First-principles data

Ir1 Ni5 Ta1 Ti1 [#25], -1.5% biaxial strain parallel to (010), zero out-of-plane strain | r2SCAN (remark: doubtful) | elastic strain energy: 9.918 meV per atom
Ga2SeTe2 [Imm2] | WC | hole effective mass m_h* harmonically averaged over directions: 0.849 m_e
Y3Co7Cu2 [R-3m] | MACE-MPA-0 (machine-learned potential) | atomic volume: 15 Å^3/atom
VMnAl2 [P4/mmm], -1.5% biaxial strain in the (001) plane | HSE06 | density of states within about 0.2 eV of the Fermi energy: 0.339 states/eV per atom | degree of spin polarisation around E_F: -29.95 % | largest single-site spin moment (m_max): 3.365 μ_B
Pd5 Zn3 [#65], ε_biax = +3% in the (010) plane | PET-MAD-S 1.6 (machine-learned potential) | elastic strain energy: 12.72 meV per atom | avg. in-plane stress (+ = tension): 4.423 GPa
K2LaRuO6 [Fm-3m] | WC | density of states within about 0.2 eV of the Fermi energy: 0.450 states/eV per atom
B3 titanium mononitride | HSE06 (remark: doubtful: it includes the strain energy of another functional's geometry) | energy relative to the WC-type phase: -7.980 meV per atom
ordered Hf0.5Zr0.5Ga [#5], ε_biax = -1.5% in the (100) plane | SevenNet-0 (machine-learned potential) | elastic strain energy: 4.120 meV per atom | avg. in-plane stress (+ = tension): -2.377 GPa
Co1 Na5 O2 Se1 [#123] | HSE06 | magnetization M: 0.2 μB per atom
Bi2InS4Cl [C2/m] | HSE06 | theoretical band gap: 2.4 eV
HfZr2PtS8 [P2/m] | rev-vdW-DF2 | theoretical band gap: 0.9 eV
B3 Mn2 [#194] | WC | density of states within about 0.2 eV of the Fermi energy: 0.516 states/eV per atom
Co2 Fe2 Mn3 [#160] | HSE06 | theoretical band gap: 0.0 eV
Ge3 Nb4 [#139] | r2SCAN | enthalpy of formation: -0.3 eV per atom
As1 Bi1 Ca2 O1 Sr2 [#107], ε_biax = +3% in the (110) plane | HSE06 | theoretical band gap: 1.6 eV
Al6 B1 Sb7 [#160] | PET-OMat-S (machine-learned potential) (remark: without LO-TO splitting) | highest optical phonon frequency at Γ: 522 cm-1
ordered Hg0.5Zn0.5S0.5Se0.5 [#186] | r2SCAN | electron effective mass: 0.07 m_e
cadmium titanium oxide (CdTiO3) [#33] | PBEsol | longest Ti bond length in the first coordination shell: 2.073 Å
cubic K2TeCl6 [Fm-3m] | PBEsol | softest optical mode frequency at q = 0 (negative if unstable): -45.66 cm-1 | average high-frequency dielectric constant: 3.467 | zero-frequency electronic refractive index (directional average): 1.862 | birefringence Δn (n_e − n_o): 0.000
Al1 Fe2 Rh2 Si1 Ti2 [#115], lattice fixed to that of Ti2Fe2Rh2GaAl | r2SCAN | magnetization M: 0.1 μB per atom
Br1 Cl1 H2 O2 Pb1 Sr1 [#156], -0.8% [11-20] uniaxial strain | PBEsol | hole effective mass m_h* harmonically averaged over directions: 1.821 m_e | elastic strain energy: 0.202 meV per atom | uniaxial stress σ (positive in tension): -0.337 GPa
Al1 Ti1 Zn1 [#194] | r2SCAN | atomic volume: 15 Å^3/atom
Ir5 W1 [#38], ε_biax = +1.2% in the (100) plane | PET-MAD-S 1.6 (machine-learned potential) | atomic volume: 15 Å^3/atom
LiAlSnPbO6 [R3] | LDA (remark: doubtful) | hole effective mass m_h* harmonically averaged over directions: 1.982 m_e